DFT results

| formula | symmetry | case | method | remark | substitution energy [eV] |
|---|---|---|---|---|---|
| In1 Pd1 | Pm-3m, #221 | gallium-for-palladium substitution ($\mathrm{Ga_{Pd}}$), 1/16 substitution | MS0 | doubtful: it includes the strain energy of another functional's geometry | 1.81 |
| Au1 Ga7 La2 | P-4m2, #115 | copper-for-gold substitution ($\mathrm{Cu_{Au}}$), 1/4 substitution | HSE06 | - | 0.51 |
| Al2 Ga4 N3 P3 | P2, #3 | tin-for-phosphorus substitution ($\mathrm{Sn_{P}}$) (next to 4 Ga), 1/6 substitution | AM05 | doubtful: it includes the strain energy of another functional's geometry | 2.58 |
| BeCd4Te5 | Cm | S substituting for Te (next to 1 Be), 1 in 15 | PBEsol | - | -0.58 |
| Na2 Pd1 S2 | Cmc2$_1$, #36 | calcium-for-sodium substitution ($\mathrm{Ca_{Na}}$) (7-fold site), 1/12 substitution | PET-OMat-S+D3(BJ) (machine-learned potential) | - | -1.69 |
| Bi1 Pd6 Ta1 | P4/mmm, #123 | cadmium-for-palladium substitution ($\mathrm{Cd_{Pd}}$) (next to 8 Pd and 4 Ta), 1/24 substitution | r²SCAN | - | 1.16 |
| As1 Cu3 Se4 | I-42m, #121 | tungsten-for-copper substitution ($\mathrm{W_{Cu}}$) (site 2 of 2), 1/12 substitution | r²SCAN | - | 1.01 |
| Pd5 Se1 Sn1 | P4/mmm, #123 | germanium-for-tin substitution ($\mathrm{Ge_{Sn}}$), 1/4 substitution | PBEsol | - | 0.73 |